Computed values

We ran r2SCAN on Sr₃Mg₄Pd₄ (space group Immm) (remark: metallic, and in good metals electrons carry most of the heat) and found that its bulk over shear modulus is 2.24, its longitudinal sound speed is 4.03 km/s, its transverse sound speed is 2.13 km/s, its mean sound speed is 2.39 km/s, its Debye temperature is 248 K and its minimum lattice thermal conductivity is 0.56 W/(m K). When Tl2Sc2NpS6 (space group C2/m) is calculated with r2SCAN+rVV10 shifted to the HSE06 gap, the refractive index at 589 nm (along c) is 2.72, the refractive index at 589 nm (perpendicular to the bc plane) is 2.79 and the refractive index at 589 nm (along b) is 2.81. When Mg₂CoWO₆ (space group R3) is calculated with r2SCAN+U, the distance to the next valence band of its spin is 0.15 eV. We ran HSE06 on Ti₂Pt₂InSb (space group I4̄2d) and found that its computed least direct gap is 1.28 eV, its computed band gap with spin-orbit coupling is 1.23 eV and its computed least direct gap with spin-orbit coupling is 1.23 eV. We ran r2SCAN+U shifted to the HSE06 gap on BiMnGaO₅ (space group Pbam) and found that its computed onset above band gap is 0.49 eV, its onset of direct absorption at 10 per μm is 3.56 eV, its direct absorption at 589 nm is 0.00 per μm and its efficiency of an ideal solar cell 0.5 μm thick by direct absorption is 8.0 %. We ran r2SCAN on HfTiB₃ (space group Cmcm) and found that its interband ε2 (3 eV) is 14 and its interband ε2 (5 eV) is 10. We ran r2SCAN on La₂Rh₂Zn (space group C2/c) and found that its field gradient Vzz (La) is 10.5 ×10²¹ V/m², its field gradient's asymmetry (La) is 0.84, its quadrupole coupling size (La) is 52.2 MHz, its highest NQR line (La) is 10.3 MHz, its field gradient Vzz (Rh) is -14.4 ×10²¹ V/m² and its field gradient's asymmetry (Rh) is 0.94. When Rh₄BiSb₁₂ (space group Im3̄) is calculated with r2SCAN, the plasma frequency is 3.14 eV, the rms Fermi velocity is 5.70 ×10⁵ m/s and the resistivity times mean free path is 29.9 ×10⁻¹⁶ Ω m². We ran r2SCAN on HfNb3Zn8 (space group P3m1) and found that its largest spin moment within a sphere is 0.66 μB. We ran r2SCAN on Na₄U₃MoN₈ (space group R3̄m) and found that its electron mass (in the ab plane) is 2.6 m_e. When ZrS2 (space group C2/m) is calculated with r2SCAN shifted to the HSE06 gap, the refractive index at long wavelengths is 2.97, the electronic permittivity is 8.82, the refractive index at 589 nm is 3.72, the birefringence at long wavelengths is 0.269, the birefringence at 589 nm is 0.397 and the onset of direct absorption at 1 per μm is 2.01 eV. When ZrS2 (P-3m1) is measured, the refractive index is 1.74 (at 589 nm, least principal value) and the electronic permittivity is 9.23 (in the basal plane, infrared reflectivity). When YRh4B (space group P6/mmm) is calculated with r2SCAN, the states at the Fermi level per eV per atom of its element (Y 4d) is 0.35, the states at the Fermi level per eV per atom of its element (Rh 4d) is 0.99 and the states at the Fermi level per eV per atom of its element (B 2p) is 0.28. We ran r2SCAN shifted to the HSE06 gap on Mg4P2O (space group I4/mmm) and found that its refractive index at long wavelengths is 2.68, its electronic permittivity is 7.18, its refractive index at 589 nm is 2.89, its birefringence at long wavelengths is 0.001, its birefringence at 589 nm is 0.006 and its onset of direct absorption at 1 per μm is 3.14 eV. We ran r2SCAN on Ag2Mn2InS6 (space group C2/m) and found that its field gradient Vzz (Ag) is -0.87 ×10²¹ V/m², its field gradient's asymmetry (Ag) is 0.87, its field gradient Vzz (Mn) is -0.34 ×10²¹ V/m², its field gradient's asymmetry (Mn) is 0.76, its quadrupole coupling size (Mn) is 2.71 MHz and its highest NQR line (Mn) is 0.746 MHz. When RbK₂HfI₈ (space group P2/m) is calculated with r2SCAN+rVV10, the volume is 46.8 Å³/atom. When Hf₂V₃Ge (space group P6₃/mmc) is calculated with r2SCAN, the magnetisation is 0.12 T and the spin polarisation at Fermi level is 16 %. When V₂Ni₃Rh₃ (space group Pmmm) is calculated with r2SCAN, the nearest neighbours (Ni–Ni) is 2.54 Å, the nearest neighbours (V–Rh) is 2.55 Å and the nearest neighbours (Ni–Rh) is 2.57 Å. When VMnCoPt (space group Pmmm) is calculated with r2SCAN, the site moments (V) is -1.88 μB, the site moments (Mn) is 3.45 μB, the site moments (Co) is 1.55 μB and the site moments (Pt) is 0.05 μB. We ran r2SCAN shifted to the HSE06 gap on Ba₅(BO₃)₃Br (space group C222₁) and found that its onset of direct absorption at 1 per μm is 6.19 eV, its computed onset above band gap is 0.77 eV, its onset of direct absorption at 10 per μm is 6.90 eV, its direct absorption at 589 nm is 0.00 per μm and its efficiency of an ideal solar cell 0.5 μm thick by direct absorption is 0.0 %. We ran r2SCAN on La₂MnRh₃As₄ (space group P4̄m2) and found that its formation energy is -1.03 eV/atom. When Na₂Y₂B₂TeO₁₀ (space group P2₁/c) is calculated with r2SCAN shifted to the HSE06 gap, the refractive index at 589 nm (nearly perpendicular to the ab plane) is 1.76, the refractive index at 589 nm (along b) is 1.77 and the refractive index at 589 nm (at 4° from a) is 1.78. We ran r2SCAN+rVV10 on Cs₂PbPuSe₄ (space group P2/m) and found that its electron density of states mass is 6.0 m_e, its effective density of conduction states at 300 K is 3.6e+20 per cm³, its distance to the next conduction band of its spin is 0.05 eV, its hole mass is 0.97 m_e, its hole density of states mass is 1.1 m_e and its effective density of valence states at 300 K is 2.8e+19 per cm³. We ran r2SCAN+U+rVV10 on potassium hexachlorotungstate(V) (space group C2/c) and found that its distance to the next valence band of its spin is 0.80 eV. When NpSe₂Cl₂ (space group C2/m) is calculated with r2SCAN+rVV10, the volume is 27.9 Å³/atom. When HoErCF₂ (space group P3m1) is calculated with r2SCAN, the distance to the next valence band is 0.00 eV. When La₃NiGa₂ (space group Pnma) is calculated with r2SCAN, the mean Bader charge (La) is 1.19 e, the mean Bader charge (Ni) is -0.95 e and the mean Bader charge (Ga) is -1.31 e. We ran r2SCAN shifted to the HSE06 gap+SOC on KBi₃O₄Cl₂ (space group Amm2) and found that its onset of direct absorption at 1 per μm is 3.42 eV, its computed onset above band gap is 0.27 eV, its onset of direct absorption at 10 per μm is 4.15 eV, its direct absorption at 589 nm is 0.00 per μm and its efficiency of an ideal solar cell 0.5 μm thick by direct absorption is 1.4 %. We ran r2SCAN+rVV10 on GaAlS₃ (space group P2₁/m) and found that its energy above hull is 107 meV/atom, its cohesive energy is 4.13 eV/atom and its density is 3.07 g/cm³. When Ni₃Cu (space group Cmmm) is calculated with r2SCAN, the volume is 10.7 Å³/atom. When LaCoGa₃ (space group I4mm) is calculated with r2SCAN, the nearest neighbours (Co–Ga) is 2.41 Å and the nearest neighbours (La–Ga) is 3.19 Å. We ran r2SCAN+rVV10 on FrCaP (space group P4/nmm) and found that its field gradient Vzz (Fr) is -5.86 ×10²¹ V/m², its field gradient's asymmetry (Fr) is 0.00, its field gradient Vzz (Ca) is 2.63 ×10²¹ V/m², its field gradient's asymmetry (Ca) is 0.00, its quadrupole coupling size (Ca) is 2.60 MHz and its highest NQR line (Ca) is 0.557 MHz. When YCu₈Zn₃ (space group P3m1) is calculated with r2SCAN, the field gradient Vzz (Y) is -4.03 ×10²¹ V/m² and the field gradient's asymmetry (Y) is 0.00.